Computed values

When O_i defect in amorphous In-Ga-Zn oxide, cation ratio In:Ga:Zn = 3:2:1 (Fermi level at the conduction band minimum, against ½O2) is calculated with HSE (remark: a learned potential made the glass; not checked against measurements, and a related check on crystals missed), the σ(E_f) over sites, q = 0 is 0.22 eV and the σ(E_f) over sites, q = -2 is 0.20 eV.

We ran DD-PBE0 on substitutional N at the O site in a-InGaZnO with In:Ga:Zn = 2:2:1 (Fermi level at the conduction band minimum, against ½N2 and ½O2) (remark: a learned potential made the glass; not checked against measurements, and a related check on crystals missed) and found that its σ(E_f) over sites, q = +1 is 0.41 eV and its σ(E_f) over sites, q = -1 is 0.32 eV.

We ran DD-PBE0 on vacant O site in amorphous In–Ga–Zn oxide (In:Ga:Zn = 2:1:2) (Fermi level at the conduction band minimum, against ½O2) (remark: a learned potential made the glass; not checked against measurements; some of its traps are shallow in r2SCAN, and may ionise in a larger cell) and found that its σ(E_f) over sites, q = 0 is 0.37 eV.

When F_i in amorphous InGaZnO4 generated with a cooling rate of 270 K/ps (Fermi level at the conduction band minimum, against ½F2) is calculated with r²SCAN (remark: a learned potential made the glass; not checked against measurements), the σ(E_f) over sites, q = -1 is 0.24 eV.